Simulation summary

RPBE run on diffusion of the pair of substitutional Si and a vacancy on Al sites along the Σ5 (310)[001] symmetric tilt grain boundary in L12 Al3Sc (remark: not checked against measurements) finished: energy of the defect at the boundary minus that of the same defect in bulk Al3Sc = -1.39 eV